DFT results

* Ge2Te3 [P-31m]: DFT (r2SCAN) formation energy from the elements -0.03 eV per atom
* BaPt5Si [P4/mmm]: DFT (PBEsol) formation energy from the elements -0.36 eV per atom
* InGaSe2 [R3m]: HSE06+D3 formation energy from the elements -0.61 eV per atom
* MgAl2SiP4 [Pmn21]: r2SCAN+rVV10 formation energy from the elements -0.62 eV per atom
* MoTa₄HfAs₆ [P3m1]: DFT (r2SCAN) formation energy from the elements -0.64 eV per atom
* Ta₂O₃F₃ [Pm-3m]: DFT (r2SCAN) formation energy from the elements -3.23 eV per atom
* Zr₂ThN₄ [Fd-3m]: r2SCANh formation energy from the elements -1.83 eV per atom
* Mo₄BiLu₇O₂₄ [P1]: r2SCAN+U formation energy from the elements -2.96 eV per atom
* VBO₄ [I4₁/amd]: DFT (r2SCAN) formation energy from the elements -2.34 eV per atom
* ordered K₀.₅Na₀.₅SbSe₂ [P-1]: r2SCAN+rVV10 formation energy from the elements -0.76 eV per atom
* TiV2 [P6/mmm]: DFT (r2SCAN) formation energy from the elements 0.14 eV per atom
* BaMn₂VO₈As [R3]: r2SCAN+U formation energy from the elements -2.33 eV per atom
* Be₄ZnTe₅ [I-4]: hybrid DFT (HSE06) formation energy from the elements -0.51 eV per atom
* Ni2Mn2Cr2O9 [P-3c1]: r2SCAN+U formation energy from the elements -1.86 eV per atom
* K2PrSbS4 [C2]: r2SCAN+rVV10 formation energy from the elements -1.48 eV per atom
* La₃LiSe₄ [I4/mmm]: LAK formation energy from the elements -2.00 eV per atom
* ordered In₀.₅Al₀.₅S [I4/mcm]: DFT (r2SCAN) formation energy from the elements -0.93 eV per atom
* MoCoN₂ [P6₃/mmc]: DFT (r2SCAN) formation energy from the elements -0.25 eV per atom
* Os₂CoAs₆ [P-1]: DFT (r2SCAN) formation energy from the elements -0.27 eV per atom
* Li2AuAlSb2 [I-42d]: hybrid DFT (HSE06) formation energy from the elements -0.44 eV per atom
* ZnBeTe2 [I-42d]: DFT (r2SCAN) formation energy from the elements -0.51 eV per atom
* Ti3WO8 [P2/m]: r2SCAN+U formation energy from the elements -2.96 eV per atom
* Y2ZrO5 [Cmcm]: r2SCAN0 formation energy from the elements -3.87 eV per atom
* trisodium phosphate [Pmn2₁]: DFT (PBEsol) formation energy from the elements -2.21 eV per atom [lab value: Na3PO4 (tetragonal, P-421c): formation enthalpy = -1917 kJ/mol (298 K)]